When ScRuCuIn [#47] is calculated with DFT-r2SCAN, the resistivity times mean free path along worst axis is 13.5 ×10⁻¹⁶ Ω m².
We ran DFT-r2SCAN on Ta4Mn3Ru [#47] and found that its resistivity times mean free path along worst axis is 25.0 ×10⁻¹⁶ Ω m².
When Pd5Cu2Bi [#139] is calculated with DFT-r2SCAN, the resistivity times mean free path along worst axis is 14.0 ×10⁻¹⁶ Ω m².
When PrCoIn5 [#123] is calculated with DFT-r2SCAN, the resistivity times mean free path along worst axis is 31.1 ×10⁻¹⁶ Ω m².